Ta$_{6}$WIr$_{5}$ in Cmmm
functional: r2SCAN meta-GGA
theoretical density: 19.16 g/cm³
average nearest-neighbour interatomic distance: 2.774 Å
unit-cell edge length a: 4.111 Å
lattice constant b: 12.46 Å
lattice parameter c: 7.550 Å
average distance from Ta to its 14 nearest neighbors: 2.973 Å

Mg$_{4}$SSe$_{3}$ in I$\bar{4}$2m
functional: HSE06 hybrid DFT
theoretical density: 3.008 g/cm³
average nearest-neighbour interatomic distance: 2.504 Å
unit-cell edge length a: 5.871 Å
lattice parameter c: 11.73 Å
average distance from Mg to its 4 nearest neighbors: 2.542 Å

Ba$_{2}$Co$_{3}$Rh$_{3}$Pb$_{4}$ in P6/mmm, 2 + 2 superlattice
functional: GGA-PBEsol
theoretical density: 10.64 g/cm³
average nearest-neighbour interatomic distance: 2.773 Å
unit-cell edge length a: 5.924 Å
lattice parameter c: 16.32 Å
average distance from Rh to its 8 nearest neighbors: 2.842 Å
average distance from Co to its 8 nearest neighbors: 2.782 Å

VCrB2 in C2/m, 4 + 4 superlattice
functional: r2SCAN meta-GGA
theoretical density: 6.015 g/cm³
average nearest-neighbour interatomic distance: 1.971 Å
unit-cell edge length a: 7.919 Å
lattice constant b: 2.972 Å
lattice parameter c: 11.69 Å
β (conventional cell): 90.05 °

Pd$_{2}$S in P6$_{3}$/mmc
functional: r2SCAN meta-GGA
theoretical density: 8.516 g/cm³
average nearest-neighbour interatomic distance: 2.456 Å
unit-cell edge length a: 3.503 Å
lattice parameter c: 8.986 Å
average distance from S to its 6 nearest neighbors: 2.456 Å

V$_{3}$Mo$_{3}$RhGa in R3, 1 + 1 superlattice
functional: r2SCAN meta-GGA
theoretical density: 8.888 g/cm³
unit-cell edge length a: 6.891 Å
lattice parameter c: 8.359 Å
average distance from V to its 14 nearest neighbors: 2.821 Å
average distance from Mo to its 14 nearest neighbors: 2.825 Å

Ni$_{2}$GaSiGe$_{2}$ in P1
functional: r2SCAN meta-GGA
theoretical density: 7.139 g/cm³
average nearest-neighbour interatomic distance: 2.418 Å
unit-cell edge length a: 5.614 Å
lattice constant b: 5.615 Å
lattice parameter c: 6.014 Å
average distance from Ga to its 10 nearest neighbors: 2.649 Å

CaCdP in C2/m
functional: HSE06 hybrid DFT
theoretical density: 4.175 g/cm³
average nearest-neighbour interatomic distance: 2.739 Å
unit-cell edge length a: 10.06 Å
lattice constant b: 4.199 Å
lattice parameter c: 7.053 Å
β (conventional cell): 101.5 °

NbSeSH in P3m1, 3 + 3 superlattice
functional: r2SCAN+D3(BJ)
theoretical density: 5.369 g/cm³
average nearest-neighbour interatomic distance: 2.258 Å
unit-cell edge length a: 3.370 Å
lattice parameter c: 19.33 Å
average distance from S to its 6 nearest neighbors: 2.534 Å
average distance from Se to its 6 nearest neighbors: 2.623 Å

WCo in Pmma
functional: GGA-PBEsol
theoretical density: 15.84 g/cm³
average nearest-neighbour interatomic distance: 2.573 Å
unit-cell edge length a: 4.248 Å
lattice constant b: 2.638 Å
lattice parameter c: 4.541 Å
average distance from W to its 12 nearest neighbors: 2.628 Å

AuGaS2 in I-42d
functional: GGA-PBEsol
theoretical density: 6.493 g/cm³
average nearest-neighbour interatomic distance: 2.359 Å
unit-cell edge length a: 5.614 Å
lattice parameter c: 10.73 Å
average distance from Au to its 4 nearest neighbors: 2.478 Å

TaNbPt in Fmmm
functional: r2SCAN meta-GGA
theoretical density: 14.71 g/cm³
average nearest-neighbour interatomic distance: 2.685 Å
unit-cell edge length a: 5.183 Å
lattice constant b: 8.968 Å
lattice parameter c: 9.110 Å
average distance from Pt to its 10 nearest neighbors: 2.716 Å

TaTi in Pmma, 2 + 2 superlattice
functional: r2SCAN meta-GGA
theoretical density: 10.68 g/cm³
average nearest-neighbour interatomic distance: 2.716 Å
unit-cell edge length a: 8.169 Å
lattice constant b: 2.759 Å
lattice parameter c: 9.467 Å
average distance from Ti to its 11 nearest neighbors: 2.922 Å

LaRhBC in P4/nmm
functional: r2SCAN meta-GGA
theoretical density: 7.425 g/cm³
average nearest-neighbour interatomic distance: 1.979 Å
unit-cell edge length a: 3.869 Å
lattice parameter c: 7.909 Å
average nearest-neighbor distance for carbon atoms: 1.504 Å

MnCoN2 in P-4m2, 2 + 2 superlattice
functional: r2SCAN meta-GGA
theoretical density: 6.249 g/cm³
average nearest-neighbour interatomic distance: 1.817 Å
unit-cell edge length a: 2.975 Å
lattice parameter c: 8.521 Å
average distance from Co to its 4 nearest neighbors: 1.838 Å
average distance from Mn to its 4 nearest neighbors: 1.821 Å

Pd$_{3}$Pt$_{3}$Cu$_{4}$ in P2/c, 2 + 2 superlattice
functional: r2SCAN meta-GGA
theoretical density: 13.93 g/cm³
average nearest-neighbour interatomic distance: 2.581 Å
unit-cell edge length a: 10.97 Å
lattice constant b: 5.427 Å
lattice parameter c: 4.688 Å
β (conventional cell): 98.26 °

TaZn$_{2}$Tl in P4/mmm
functional: r2SCAN meta-GGA
theoretical density: 12.57 g/cm³
average nearest-neighbour interatomic distance: 2.876 Å
unit-cell edge length a: 4.120 Å
lattice parameter c: 4.014 Å
average distance from Ta to its 12 nearest neighbors: 2.889 Å

Cu4Ge2Se3S3 in Pmm2, 1 + 1 superlattice
functional: r2SCAN meta-GGA
theoretical density: 5.096 g/cm³
average nearest-neighbour interatomic distance: 2.299 Å
unit-cell edge length a: 3.869 Å
lattice constant b: 11.40 Å
lattice parameter c: 5.413 Å
average distance from Se to its 4 nearest neighbors: 2.414 Å

Ca$_{4}$Pt$_{4}$AlCd in Pmmm, 1 + 1 superlattice
functional: r2SCAN meta-GGA
theoretical density: 8.190 g/cm³
average nearest-neighbour interatomic distance: 2.792 Å
unit-cell edge length a: 4.293 Å
lattice constant b: 5.793 Å
lattice parameter c: 8.804 Å
average distance from Al to its 4 nearest neighbors: 2.594 Å

Sc$_{2}$AgCu in Cmcm
functional: r2SCAN meta-GGA
theoretical density: 5.846 g/cm³
average nearest-neighbour interatomic distance: 2.844 Å
unit-cell edge length a: 6.712 Å
lattice constant b: 9.454 Å
lattice parameter c: 4.679 Å
average distance from Cu to its 14 nearest neighbors: 3.070 Å

rock-salt VN in Fm-3m
functional: r2SCAN meta-GGA
theoretical density: 6.233 g/cm³
average nearest-neighbour interatomic distance: 2.053 Å
unit-cell edge length a: 4.106 Å
average distance from V to its 6 nearest neighbors: 2.053 Å
experiment: density 6.13 g/cm³ (rock-salt (B1), theoretical density from lattice constant), a = 4.126 Å (cubic face-centred (γ), X-ray diffraction)

BaSrAu$_{2}$Si$_{2}$ in P$\bar{6}$m2, 2 + 2 superlattice
functional: r2SCAN meta-GGA
theoretical density: 7.244 g/cm³
average nearest-neighbour interatomic distance: 2.809 Å
unit-cell edge length a: 4.306 Å
lattice parameter c: 19.28 Å
average distance from Sr to its 12 nearest neighbors: 3.387 Å
average distance from Ba to its 12 nearest neighbors: 3.539 Å

SrCdBiH in P4/nmm
functional: r2SCAN meta-GGA
theoretical density: 7.000 g/cm³
average nearest-neighbour interatomic distance: 2.791 Å
unit-cell edge length a: 4.579 Å
average distance from Sr to its 4 nearest neighbors: 2.575 Å

ScAu in Pmma
functional: GGA-PBEsol
theoretical density: 10.63 g/cm³
average nearest-neighbour interatomic distance: 2.858 Å
unit-cell edge length a: 4.725 Å
lattice constant b: 3.322 Å
lattice parameter c: 4.813 Å
average distance from Sc to its 12 nearest neighbors: 3.039 Å

PdPtIn$_{3}$Ga in Pma2, 2 + 2 superlattice
functional: r2SCAN meta-GGA
remark: doubtful: differences from other cells or methods may come from unequal k-meshes, smearings or other settings
theoretical density: 9.464 g/cm³
average nearest-neighbour interatomic distance: 2.718 Å
unit-cell edge length a: 8.865 Å
lattice constant b: 6.382 Å
lattice parameter c: 8.879 Å
average distance from Pt to its 8 nearest neighbors: 2.733 Å

Co$_{3}$Al in Fm$\bar{3}$m
functional: GGA-PBEsol
theoretical density: 7.651 g/cm³
average nearest-neighbour interatomic distance: 2.431 Å
unit-cell edge length a: 5.614 Å
average distance from Al to its 12 nearest neighbors: 2.556 Å

TiNbCo$_{4}$ in Pmma, 2 + 2 superlattice
functional: r2SCAN meta-GGA
remark: doubtful
theoretical density: 8.210 g/cm³
average nearest-neighbour interatomic distance: 2.501 Å
unit-cell edge length a: 4.746 Å
lattice constant b: 4.773 Å
lattice parameter c: 6.722 Å
average distance from Ti to its 16 nearest neighbors: 2.815 Å

TaMoMnGe in F$\bar{4}$3m
functional: GGA-PBEsol
theoretical density: 11.66 g/cm³
average nearest-neighbour interatomic distance: 2.654 Å
unit-cell edge length a: 6.130 Å
average distance from Ta to its 8 nearest neighbors: 2.654 Å

CaLaTeSe in P4mm, 4 + 4 superlattice
functional: r2SCAN meta-GGA
theoretical density: 5.236 g/cm³
average nearest-neighbour interatomic distance: 3.048 Å
unit-cell edge length a: 4.421 Å
lattice parameter c: 25.03 Å
average distance from Se to its 6 nearest neighbors: 3.086 Å
average distance from Te to its 6 nearest neighbors: 3.169 Å

iridium dioxide in Pa$\bar{3}$
functional: r2SCAN meta-GGA
theoretical density: 12.64 g/cm³
average nearest-neighbour interatomic distance: 2.006 Å
unit-cell edge length a: 4.902 Å
average distance from Ir to its 6 nearest neighbors: 2.006 Å
experiment: IrO2 (P42/mnm): density 11.7 g/cm³

AuCuAgS2 in Pmmn, 2 + 2 superlattice
functional: GGA-PBEsol
theoretical density: 8.148 g/cm³
average nearest-neighbour interatomic distance: 2.379 Å
unit-cell edge length a: 3.335 Å
lattice constant b: 14.90 Å
lattice parameter c: 7.093 Å
average distance from Ag to its 4 nearest neighbors: 2.686 Å

Ag$_{2}$ScInS$_{4}$ in I$\bar{4}$, 1 + 1 superlattice
functional: HSE06 hybrid DFT
theoretical density: 4.246 g/cm³
average nearest-neighbour interatomic distance: 2.488 Å
unit-cell edge length a: 5.861 Å
lattice parameter c: 11.47 Å
average distance from In to its 4 nearest neighbors: 2.468 Å
average distance from Sc to its 4 nearest neighbors: 2.454 Å